Computed values

* ScNb4Cu (P4/mmm): HSE06 (remark: doubtful: it includes the strain energy of another functional's geometry) formation energy per atom 0.16 eV per atom
* K2Ca2BiAs (P4mm): SevenNet-0 (machine-learned potential) lowest zone-center optical phonon frequency (negative if imaginary) 43.47 cm⁻¹
* trigonal SrErAu2Ga2 (P-3m1): PBEsol DOS near E_F (about ±0.2 eV) 1.442 states/eV per atom, DOS spin polarization near E_F -60.60 %, largest atomic spin magnetic moment 2.547 Bohr magnetons
* Heusler TiCo2Ge, -1% biaxial strain in the (110) plane: PBEsol+DMFT long-time d-shell moment in the paramagnet (maximum over sites) 0.482 Bohr magnetons, largest instantaneous d-shell magnetic moment 1.431 Bohr magnetons, quasiparticle mass renormalization 1.861